Simulation summary

Ru<sub>3</sub>CaB<sub>2</sub> (#191) by derived from VASP (r2SCAN) and from the RPA on formation and cohesion (on r2SCAN's orbitals) → disagreement between the RPA's formation energy and the functional's 0.10 eV per atom
Pb<sub>3</sub>Ir<sub>2</sub> (#167) by derived from our DFT code (r2SCAN) and from the RPA on formation and cohesion (on r2SCAN's orbitals) → disagreement between the RPA's formation energy and the functional's 0.05 eV per atom
WC-type ruthenium monoboride by derived from VASP (r2SCAN) and from the RPA on formation and cohesion (on r2SCAN's orbitals) → disagreement between the RPA's formation energy and the functional's 0.06 eV per atom
Ti<sub>6</sub>CN<sub>2</sub> (#136) by derived from our DFT code (r2SCAN) and from the RPA on formation and cohesion (on r2SCAN's orbitals) → disagreement between the RPA's formation energy and the functional's 0.119 eV per atom
Zn<sub>3</sub>PdSc<sub>4</sub> (#123) by derived from VASP (r2SCAN) and from the RPA on formation and cohesion (on r2SCAN's orbitals) → disagreement between the RPA's formation energy and the functional's 0.028 eV per atom
Mg2Cu3Zn (R-3m) by derived from VASP (r2SCAN) and from the RPA on formation and cohesion (on r2SCAN's orbitals) → disagreement between the RPA's formation energy and the functional's 0.02 eV per atom
D023 hafnium trialuminide (#139) by derived from ABINIT (r2SCAN) and from the RPA on formation and cohesion (on r2SCAN's orbitals) → disagreement between the RPA's formation energy and the functional's 0.04 eV per atom